Computed values

Ba3V4O13 (C2/c) was studied in HSE06, where its theoretical E_gap equals 4.7 eV.

The (0001) facet of hexagonal Ta4HgC2PS2 (P-6m2) (slab: large) was studied in r2SCAN, where its r²SCAN ΔE_ads(O) equals 2.11 eV.

Within r2SCAN, the (100) facet of monoclinic Sr2Ni2GeP (P21) (no spin) is found to have an E_vac − EF of 3.0 eV.

Within r2SCAN+rVV10, tetragonal ordered HfGeTe0.5Se0.5 (P4mm) is found to have a mean surface energy of the equilibrium morphology of 0.63 J m⁻², a Wulff area fraction of the main facet family of 68 %, a flatness of the Wulff polyhedron of 4.42, an elongation of the Wulff polyhedron of 1, an equilibrium crystal shape (ECS) sphericity Ψ of 0.65 and a formation energy at a particle size of 5 nm of -0.771 eV atom⁻¹.

monoclinic TiAs2O5 (C2) was studied in HSE06, where its theoretical minimum direct band gap equals 4.45 eV and its crystal density equals 2.67 g cm⁻³.

triclinic NaTi9Ta4NS25 (P1) was studied in r2SCAN, where its crystal density equals 3.77 g cm⁻³, its energy relative to competing phases equals 19 meV per atom, its cohesive energy Ec equals 5.26 eV atom⁻¹ and its electronic density of states at the Fermi level N(EF) equals 0.38 per eV per atom.

hexagonal Ta2Ge2C (P63/mmc) was studied in r2SCAN, where its shear modulus of elasticity equals 73 GPa and its tensile modulus equals 192 GPa.

rhombohedral Ni15VSi8O32 (R-3m) was studied in r2SCAN+U, where its shear modulus of elasticity equals 109 GPa and its tensile modulus equals 282 GPa.

The (111) facet of cubic TlPb7 (Fm-3m) was studied in r2SCAN, where its surface formation energy equals 0.3 J m⁻².

trigonal Ga2AlGe3As3O18 (P312) was studied in G0W0 from r2SCAN, where its theoretical Eg (G0W0) equals 4.81 eV.

The (131) surface of BiIn2O3F3 (P21/c) (another cut) was studied in r2SCAN, where its surface formation energy equals 0.6 J m⁻².

Within r2SCANh, orthorhombic ZnSi2N2 (Pbca) is found to have an average volume per atom of 16 Å³ per atom.

orthorhombic ScPtGe (Pnma) was studied in r2SCAN, where its magnetic moment per atom equals 0.0 μB per atom.

orthorhombic PbInF7 (Pmmn) was studied in HSE06+D3, where its average volume per atom equals 21 Å³ per atom.

pyrochlore Sc2Si2O7 (Fd-3m) was studied in a fit to the RPA's screening (on r2SCAN's bands), where its screening wave vector equals 1.52 Å⁻¹.

Within r2SCAN, rhombohedral Hf5In3N3 (R3m) is found to have an average volume per atom of 17 Å³ per atom.